We ran r²SCAN+rVV10 on tetragonal CuGa₃P₂Se₂ in P4̄m2 and found that its theoretical Eg (direct) is 0.889 eV.